Calculated properties

Task: estimate the r2SCAN+rVV10 result for the reaction Zn-O-H* + SiH(NMe2)3 → Zn-O-SiH(NMe2)2* + HNMe2 (next cycle's ligand exchange; following O-H* + ZnMe2 → O-ZnMe* + CH4 and then O-ZnMe* + H2O → O-Zn(OH)* + CH4; the grafted Zn is bonded to one O and one OH of the surface) on α-cristobalite SiO2(101) with a single-silanol density of 4.9 nm⁻² (computational cell spanning 1.63 nm^2) (remark: not checked against measurements; the reference surface relaxed to a lower form).
Answer: energy of the separated products relative to the separated reactants -0.69 eV and overall reaction energy at the most favourable site found (isolated reactants → isolated products) -0.96 eV

Task: estimate the r2SCAN+rVV10//rev-vdW-DF2 result for cyclo[CH(O)CHCHCHCH]_ads → Cp_ads + O_ads on the (100) facet of Rh (remark: not checked against measurements).
Answer: Δ_rE for separately adsorbed species -0.86 eV

Task: estimate the optB88-vdW//rev-vdW-DF2 result for SiF4* dissociation into SiF3* and F* on Si-terminated NbSi2(10-12) with 5.2 preadsorbed Cl atoms per nm² (periodic surface cell of 1.53 square nanometres) (remark: not checked against measurements).
Answer: Δ_rE for separately adsorbed species -0.31 eV

Q: What does rev-vdW-DF2 give for the reaction Ni(CH2CHCH2)(Cp)* → Ni(cyclo[CCHCHCHCH])(CH2CHCH2)* + H* on Al-terminated NiAl(100) (remark: this method puts whole depositions too far uphill; an adsorbate's ring lies on the surface, and has nearly left its metal)?
A: The Δ_rE for separately adsorbed species is -0.53 eV.

Task: estimate the PBE0-D3(BJ) on r2SCAN+rVV10 geometries result for the reaction Al-O + HF → Al-F + H-O of one molecule with one Al-O bond in MgAl2O4 (amorphous) (single site picked for low TS energy, d(Al–O) = 1.76 Å, attacked Al coordination 4 O, leaving O coordination 2 Al + 1 Mg, angles to the bond at that O = 109°, 151°) (remark: the same calculation in r2SCAN+rVV10 missed its lab check on reaction energies; a learned potential made the glass; other bonds change too; the search is unsure in glasses with a metal; the attacked bond doesn't fully break).
Answer: energy of the product minus that of the free molecule plus the empty glass -0.69 eV

Task: estimate the rev-vdW-DF2 on r2SCAN+rVV10 geometries result for the reaction Zn-O + H2S → Zn-SH + H-O of one molecule with one Zn-O bond in InGaZnO4 (amorphous) (at one 2 Å bond picked for a low transition state, with the attacked Zn bonded to 4 O, and the leaving O to 1 Ga, 2 Zn and 1 In at angles of 111°, 120° and 122° to the bond) (remark: the same calculation in r2SCAN+rVV10 missed its lab check on reaction energies; a learned potential made the glass; other bonds change too; the search is unsure in glasses with a metal; the molecule falls apart with next to no barrier).
Answer: energy of the product minus that of the free molecule plus the empty glass 0.62 eV

Task: estimate the ωB97M-V//r2SCAN+rVV10 result for the ligand transfer O* + NbCl5 → O-NbCl4* + Cl*, which hands Cl to a top Al atom (originally bonded to 3 O) on clean surface of amorphous Al2O3 (in-plane supercell area: 1.11 nm2) (remark: not checked against measurements; one patch of a glass that a learned potential made).
Answer: E(product) − E(separated reactants) -2.44 eV

Q: What does optB88-vdW//rev-vdW-DF2 give for the reaction AlF2I* → AlFI* + F* on Al-terminated D023-ZrAl3(110) (remark: this method puts whole depositions too far uphill)?
A: The Δ_rE for separately adsorbed species is 0.28 eV.

Q: What does RPBE//rev-vdW-DF2 give for the reaction SiCl2OH* → SiClOH* + Cl* on Si-terminated Mo5Si3(110) (remark: not checked against measurements)?
A: The Δ_rE for separately adsorbed species is -0.49 eV.

Q: What does RPBE//rev-vdW-DF2 give for the reaction of adsorbed Hf(NH)F3 to give adsorbed Hf(HF)NF2 on a slab of HfN(100) terminated by Hf/N (remark: this method puts whole depositions too far uphill)?
A: The Δ_rE for separately adsorbed species is 2.79 eV.

Q: What does RPBE//rev-vdW-DF2 give for the reaction Ti(CH3)Cl3* + Si* → Ti(CH3)Cl2* + SiCl* on Si/Ti-terminated C54-TiSi2(131) (axes a < b < c) (remark: this method puts whole depositions too far uphill)?
A: The Δ_rE for separately adsorbed species is -0.28 eV.

Task: estimate the r2SCAN+rVV10 result for the etch step (*Si)(*SiH)2Si(OH) + OH(g) → Si-O-Si, with the radical bridging the two atoms whose bond has parted (OH• breaking the Si-Si chain bond) on Si(110):H with one H per top Si (in-plane supercell area: 1.25 nm2) (remark: not checked against measurements).
Answer: E(product) − E(separated reactants) -2.11 eV

Task: estimate the PBE0-D3(BJ) on r2SCAN+rVV10 geometries result for the reaction Ge-Se + HF → Ge-F + H-Se of one molecule with one Ge-Se bond in GeSe2 (amorphous) (single 2.44 Å bond picked for low TS energy, attacked Ge 2-fold coordinated by Se, leaving Se 2-fold coordinated by Ge, bond angle at that Se 94°) (remark: the same calculation in r2SCAN+rVV10 missed its lab check on reaction energies; a learned potential made the glass; the attacked bond doesn't fully break).
Answer: energy of the product minus that of the free molecule plus the empty glass 0.23 eV

Q: What does r2SCAN+rVV10 give for the reaction BH2* → BH* + H* (decomposition of an adsorbed fragment; the group's H moves to a surface Si atom that is two bonds from its site) at two neighbouring atoms of a step's edge (Si-BH2 and bare Si) on bilayer-stepped 4H-SiC(000-1), otherwise H-saturated (2.62 nm² simulation cell) (remark: not checked against measurements)?
A: The ΔE_rxn is 0.47 eV.

Task: estimate the RPBE//rev-vdW-DF2 result for Al(CH3CH(CH2)CH3)3* + CuI* → Al(CH3CH(CH2)CH3)3I* + Cu* over the η2-CuAl(001) surface terminated by Al and Cu (cell axes b < c < a) (remark: this method puts whole depositions too far uphill; a pose with a barely broken bond is lower).
Answer: Δ_rE for separately adsorbed species 0.47 eV

Q: What does PBE0-D3(BJ) on r2SCAN+rVV10 geometries give for the reaction Hf-O + H2 → Hf-H + H-O of one molecule with one Hf-O bond in La2Hf2O7 (amorphous) (lowest among the bonds of this kind examined) (remark: the same calculation in r2SCAN+rVV10 missed its lab check on reaction energies; a learned potential made the glass; the search is unsure in glasses with a metal; the energy may include a settling of the glass)?
A: The energy of the product minus that of the free molecule plus the empty glass is -0.19 eV.

Q: What does ωB97M-V//r2SCAN+rVV10 give for the ligand transfer F* + SiHCl(CH3)2 → Cl* + SiHF(CH3)2, which hands Cl to a top Al atom (originally bonded to 5 F) on (11-20)-oriented α-AlF3 (in-plane supercell area: 1.39 nm2) (remark: not checked against measurements; the ligand ends on another atom)?
A: The reaction energy from the strongest-bound state located to the separated products is 1.42 eV.

Q: What does RPBE//rev-vdW-DF2 give for the elementary step CH3OH* → CH3* + OH* on Mo(321) at an F precoverage of 10.8 nm⁻² (periodic surface cell of 1.11 square nanometres) (remark: not checked against measurements)?
A: The Δ_rE for separately adsorbed species is -0.53 eV.

Q: What does rev-vdW-DF2 on r2SCAN+rVV10 geometries give for the reaction La-O + NH3 → La-NH2 + H-O of one molecule with one La-O bond in La2O3 (amorphous) (one typical site with d(La–O) = 2.34 Å, CN(attacked La) = 7 O, CN(leaving O) = 4 La, ∠La–O–La = 96°, 102° and 102° to this bond) (remark: the same calculation in r2SCAN+rVV10 missed its lab check on reaction energies; a learned potential made the glass; other bonds change too; the search is unsure in glasses with a metal; the attacked bond doesn't fully break)?
A: The energy of the product minus that of the free molecule plus the empty glass is 0.25 eV.

Task: estimate the RPBE//r2SCAN+rVV10 result for the etch step *GaCl + *N + HF(g) + HF(g) → *GaCl-F + *N-H + HF(g), where F is shared with Ga and Ga (HF splitting its H-F bond over GaCl and N, with a second HF as the proton's relay) on 3/4-ML Cl-covered GaN(0001) (ML = one Cl per top Ga) (four-coordinate nitrogen site, initial bond distances to gallium 1.93, 1.94, 1.95 and 1.98 Å, 1.05 nm² cell) (remark: not checked against measurements; other bonds change too; the polar slab has an unscreened field; the product isn't quite the equation's).
Answer: net reaction energy including product desorption, relative to the separated reactants 1.51 eV and ΔE_rxn (separated reactants → adsorbed products, before desorption) 1.89 eV

Q: What does optB88-vdW//rev-vdW-DF2 give for the elementary step Si3H8* → SiH3SiH2SiH2* + H* on RuSi(110) (CsCl structure, Ru/Si termination) precovered with 12.3 O nm⁻² (periodic surface cell of 0.97 square nanometres) (remark: not checked against measurements; the surface itself rearranges; the layer rearranges into a lower form than its reference; an adsorbed state may be short-lived; it may split as it lands; the layer has a lower arrangement that the search missed; the search may have missed a lower arrangement of the layer; may include a further rebuilding of the surface)?
A: The Δ_rE for separately adsorbed species is 0.29 eV.

Q: What does r2SCAN+rVV10 give for the etch step (*N)(*O)2Si(NH2) + HCl(g) → (*O)2SiCl(NH2) + *NH (HCl breaking the Si-N back bond) on amorphous Si2N2O with 1.7 NH2, 3.4 OH and 3.4 NH per nm² (at the Si that starts bonded to O at 1.63, O at 1.64, N at 1.71 and N at 1.72 Å, whose 1.72 Å bond breaks, 1.18 nm² cell) (remark: not checked against measurements; one patch of a glass that a learned potential made; one site of one small amorphous model; the surface is metastable, as it has a lower form)?
A: The relative energy of the product at the best site found (separated reactants as zero) is -0.08 eV.

Task: estimate the rev-vdW-DF2 result for the dissociation step C2(a) → 2 C(a) on CoAl(110) with an outermost layer of Al and Co atoms (remark: not checked against measurements; the program warned about an electronic state).
Answer: Δ_rE for separately adsorbed species -0.50 eV

Task: estimate the RPBE//r2SCAN+rVV10 result for the etch step (*N)2Si(OH)2 + H2O(g) + H2O(g) → (*N)Si(OH)3 + *NH + H2O(g) (H2O breaking the Si-N back bond, with a second H2O as the proton's relay; once the site has reacted with 1 H2O; the site also has a dative bond to *NH2) on β-phase Si3N4 (0001) surface functionalized with NH2 at 6.0 groups/nm² and NH at 6.0 groups/nm² (lateral cell size: 1.50 nm²) (remark: not checked against measurements; other bonds change too).
Answer: ΔE_rxn (separated reactants → separated products, best site found) -1.49 eV

Task: estimate the RPBE//rev-vdW-DF2 result for the reaction Ru(acac)* → Ru(CH3C(O)CHC(CH2)O)* + H* on Al/Ru-terminated RuAl(110) (acac: acetylacetonate) (remark: this method puts whole depositions too far uphill).
Answer: Δ_rE for separately adsorbed species -0.29 eV

Task: estimate the optB88-vdW//rev-vdW-DF2 result for the reaction SiH3CH3* → CH3* + SiH3* on Si-terminated PtSi(011) (axes b < a < c) precovered with 4.4 PF3 per nm² (periodic surface cell of 1.58 square nanometres) (remark: not checked against measurements; the layer rearranges into a lower form than its reference; an adsorbed state may be short-lived; the search may have missed a lower arrangement of the layer).
Answer: Δ_rE for separately adsorbed species -1.04 eV

Q: What does r2SCAN+rVV10//rev-vdW-DF2 give for the reaction SiBr3Cl* → SiBr2Cl* + Br* on Si-terminated hexagonal MoSi2(10-11) (remark: not checked against measurements; the surface itself rearranges)?
A: The Δ_rE for separately adsorbed species is -1.19 eV.

Q: What does PBE0-D3(BJ) on r2SCAN+rVV10 geometries give for the reaction Sr-O + H2 → Sr-H + H-O of one molecule with one Sr-O bond in SrTiO3 (amorphous) (at one typical 2.59 Å bond of the attacked SrO7 unit, leaving-group O attached to 1 Ti and 3 Sr, its other bonds at 89°, 97° and 110° to this one) (remark: the same calculation in r2SCAN+rVV10 missed its lab check on reaction energies; a learned potential made the glass; other bonds change too; the search is unsure in glasses with a metal; reducing the cations instead may be far more favourable; the attacked bond doesn't fully break)?
A: The energy of the product minus that of the free molecule plus the empty glass is 1.06 eV.

Task: estimate the optB88-vdW//rev-vdW-DF2 result for the reaction HCHO* → HCO* + H* on Ru(0001) precovered with 1.3 DMPD per nm² (1.59 nm² cell, dmpd: 2,4-dimethylpentadienyl) (remark: not checked against measurements; an adsorbed state may be short-lived).
Answer: Δ_rE for separately adsorbed species -0.27 eV

Q: What does rev-vdW-DF2 on r2SCAN+rVV10 geometries give for the reaction Al-O + HCl → Al-Cl + H-O of one molecule with one Al-O bond in Zr2Al2O7 (amorphous) (for cleavage of one typical 1.83 Å bond between the Al under attack (bound to 4 O) and the departing O (bound to 3 Al and 1 Zr, at 92°, 101° and 110° to that bond)) (remark: the same calculation in r2SCAN+rVV10 missed its lab check on reaction energies; a learned potential made the glass; other bonds change too; the search is unsure in glasses with a metal; the molecule falls apart with no barrier; the attacked bond doesn't fully break; includes a lasting rearrangement of the glass)?
A: The energy of the product minus that of the free molecule plus the empty glass is 1.97 eV.

Task: estimate the PBE0-D3(BJ) on r2SCAN+rVV10 geometries result for the reaction Al-O + NH3 → Al-NH2 + H-O of one molecule with one Al-O bond in Al2SiO5 (amorphous) (single 1.7 Å bond picked for low TS energy, attacked Al 4-fold coordinated by O, leaving O 2-fold coordinated by Al, bond angle at that O 126°) (remark: the same calculation in r2SCAN+rVV10 missed its lab check on reaction energies; a learned potential made the glass; other bonds change too; the search is unsure in glasses with a metal; the attacked bond doesn't fully break).
Answer: energy of the product minus that of the free molecule plus the empty glass -0.98 eV

Q: What does r2SCAN+rVV10 give for the reaction Te-O + NH3 → Te-NH2 + H-O of one molecule with one Te-O bond in TeO2 (amorphous) (arithmetic mean across 3 typical bonds) (remark: this method missed its lab check on reaction energies; a learned potential made the glass; many such bonds gave no path; at some sites the attacked bond doesn't fully break; at some sites the search may have missed a lower form)?
A: The energy of the product minus that of the free molecule plus the empty glass is 1.09 eV.